orthorhombic intermetallic Ca2NiCuSn4 in No. 38, (010)-oriented surface, 4.4 Å thick film by LDA (remark: doubtful: it includes the strain energy of another functional's geometry) -> surface energy 0.81 J/m2